Formula & Space group & Case & Functional & Remark & Result & expt. \\
\hline
HfZrO4 (hafnium zirconate) & I-4m2 & - & DFT (PBEsol) & - & unit-cell parameter a 3.993 Å; c-axis length 10.58 Å; D_calc 6.571 g/cm3; avg. NN distance r_NN 2.061 Å; shortest interatomic distance 2.057 Å & - \\
Sb2Te3 (antimony tritelluride) & Pnma & sheet, 2 monolayers & PBEsol+D3 & - & ionization potential 4.49 eV & - \\
wurtzite magnesia & P63mc & - & DFT (PBEsol) & - & calculated band gap 3.38 eV & MgO (Fm-3m): band gap = 7.6 eV \\
Y6TaNbO14 & C2/m & - & DFT (PBEsol) & doubtful & effective mass of electrons 2.64 m₀ & - \\
TiZrSi2 & Pmn21 & neutral Ti vacancy, pure-element reservoirs, 32-atom supercell & PET-OMat-S (machine-learned potential) & - & energy of formation 3.02 eV & - \\
Ti & Fm-3m & (110) surface, 17.2 Å film & spline MEAM (force field) & - & surface formation energy 1.67 J/m^2 & Ti (phase not stated): mean surface energy = 1.69 J/m² (at the melting point) \\
tetragonal silicon(IV) sulfide & - & neutral S vacancy, S-rich case, periodic cell with 24 atoms & PBE+D3(BJ) & doubtful: it includes the strain energy of another functional's geometry & energy of formation 2.56 eV & - \\
Ge5SSe2Te2 & R3m & (11-20) slab, film thickness 4.0 Å & DFT (PBEsol) & - & EA 3.96 eV & - \\
AlBAs2 & R3m & (11-20) surface, 9.3 Å film & DFT (PBE) & - & avg. NN distance r_NN 2.167 Å; distance between the top and bottom atomic planes of the slab 8.374 Å; shortest interatomic distance 2.061 Å & - \\
InP3 (indium triphosphide) & R-3m & neutral In vacancy, calculated in a cell of 32 atoms & DFT (PBE) & - & DOS near E_F (about ±0.4 eV) 0.301 states/eV per atom & - \\
NbWCSi & Pmm2 & - & DFT (PBEsol) & - & bulk modulus K 239 GPa & - \\
YInZn2Si2N6 & P1 & - & revPBE & - & formation enthalpy -0.76 eV per atom & - \\